Calculated properties

Crystal; Space group; Case; Method; Remark; Result
polar orthorhombic hafnium(IV) oxide; #29; Mg–N defect pair (MgHf–NO), q = +2, S = 1/2, 3-fold coordinated O site with a mean Hf–O distance of 2.10 Å, approximate C1 symmetry; PBEsol on HSE06 geometries; the electron may be partly the host's own; "sum of Hf atomic spin populations 0.04 electrons; sum of Mg atomic spin populations 0.01 electrons; sum of N atomic spin populations 0.53 electrons; sum of O atomic spin populations 0.43 electrons"
ordered Hf₀.₅Zr₀.₅O₂; #7; N–Y defect pair (NO–YZr), ferroelectric orthorhombic phase with alternating (001) planes of Hf and Zr, q = +1, S = 1/2, at the O site neighboring 2 Hf and 1 Zr at 2.11 Å on average, near-C1 symmetry; PBEsol on HSE06 geometries; -; "sum of Hf atomic spin populations 0.01 electrons; sum of N atomic spin populations 0.60 electrons; sum of O atomic spin populations 0.36 electrons; sum of Y atomic spin populations 0.02 electrons; sum of Zr atomic spin populations 0.01 electrons"